Computed values

Formula; System; Functional; Remark; Energy relative to the wurtzite film [meV per formula unit]
AlN with 8.33% cation-site Y doping in the layered-hexagonal (h-BN-type) phase, layers held planar; epitaxial constraint: wurtzite-phase (0001), biaxial strain -2%, single quasirandom configuration, Al44Y4N48; DFT (LDA); not checked against measurements; 540.9